- low-density a-InGaZnO4 model with ρ = 5.24 g·cm⁻³, O atom (neighbours Ga at 1.84 Å (which has 4 O), Ga at 1.89 Å (3 O), Zn at 1.99 Å (4 O); 2.87 Å from the defect) at an O vacancy (charge +1; the missing O was bonded to 2 Ga and 1 Zn; nearest metals Ga at 1.7 Å, Ga at 1.8 Å, Zn at 3.3 Å, Ga at 3.9 Å and In at 3.9 Å): r²SCAN (remark: not checked against measurements; a learned potential made the glass; this form is never the stable one in HSE06) one-third of the trace of the ¹⁷O hyperfine tensor -73.5 MHz, smallest-magnitude principal value of the ¹⁷O hyperfine tensor -65.2 MHz, intermediate-magnitude principal value of the ¹⁷O hyperfine tensor -65.3 MHz, principal value of A(¹⁷O) with the largest magnitude -90.0 MHz